DFT results

At the r²SCAN level, the (111) surface of RhIn2 (space group Fm-3m) (10.9 Å film) (remark: doubtful) shows a density of states within about 0.2 eV of the Fermi level of 0.498 states/eV per atom.
According to HSE12s, the (11-20) surface of AgAlY (space group P-6m2, #187) (thickness t = 4.6 Å) (remark: doubtful: the cells may differ in a second way, such as a distortion that only some of them made, so their differences needn't come from the stated change) has a density of states within about 0.2 eV of the Fermi level of 0.748 states/eV per atom.
At the GGA-PBEsol level, the (010) surface of AuIn4IrSr2 (space group Amm2, #38) (thickness t = 11.2 Å) shows a density of states within about 0.2 eV of the Fermi level of 0.657 states/eV per atom.
At the GGA-PBEsol level, BCaSi (space group P-6m2, #187) shows a density of states within about 0.2 eV of the Fermi level of 0.336 states/eV per atom and a mean Fermi velocity of 6.076 10⁵ m/s.
According to r²SCAN, the (001) surface of LaRhSi2 (space group Cmcm, #63) (thickness t = 6.3 Å) has a density of states within about 0.2 eV of the Fermi level of 0.463 states/eV per atom.
According to r2SCAN+D4, the (11-20) surface of AgAu4Ga2La (space group R-3m, #166) (thickness t = 8.9 Å) (remark: doubtful) has a density of states within about 0.2 eV of the Fermi level of 0.434 states/eV per atom.
At the HISS level, Ru2WZn (space group P4/mmm, #123) shows a density of states within about 0.2 eV of the Fermi level of 0.376 states/eV per atom and a mean Fermi velocity of 4.275 10⁵ m/s.
According to HSE06, the (11-20) surface of CoCuIn3 (space group P3m1, #156) (thickness t = 6.6 Å) (remark: doubtful) has a density of states within about 0.2 eV of the Fermi level of 0.415 states/eV per atom.
According to r2SCAN+SOC, Al4CoPt2 (space group R-3m, #166) (remark: doubtful: the average over energy may be far from the value at the Fermi level itself, and can even change the other way) has a density of states within about 0.2 eV of the Fermi level of 0.154 states/eV per atom.
At the r2SCAN+D4 level, the (010) surface of AuBa2N2 (space group C2/c, #15) (thickness t = 6.4 Å) shows a density of states within about 0.2 eV of the Fermi level of 0.660 states/eV per atom.
According to MS1, the (100) surface of SrLa7 (space group Immm) (9.2 Å film) has a density of states within about 0.2 eV of the Fermi level of 1.603 states/eV per atom.
According to r²SCAN, the (110) surface of Cs3Te2Se2 (space group P-1) (13.1 Å film) has a density of states within about 0.2 eV of the Fermi level of 0.257 states/eV per atom.
At the OFR2 level, PdSc2Zn6 (space group C2/m, #12) shows a density of states within about 0.2 eV of the Fermi level of 0.489 states/eV per atom.
According to HSE06, the (100) surface of Co2La3N3Si2 (space group I4/mmm, #139) (thickness t = 5.7 Å) has a density of states within about 0.2 eV of the Fermi level of 0.280 states/eV per atom.
According to r2SCAN+D3(BJ)-ATM, the (001) surface of O6TaTi2 (space group P42/mnm, #136) (thickness t = 13.4 Å) has a density of states within about 0.2 eV of the Fermi level of 0.239 states/eV per atom, a spin polarisation near the Fermi level of 81.16 % and a largest spin moment on one atom of 0.504 μB.
According to PBEsol+SOC, a (110) surface slab of AlCe (around 9 angstroms thick, outermost cerium swapped out for lanthanum) has a density of states within about 0.2 eV of the Fermi level of 2.356 states/eV per atom, a largest spin moment on one atom of 0.615 μB and a largest orbital moment on one atom, in size of 0.398 μB.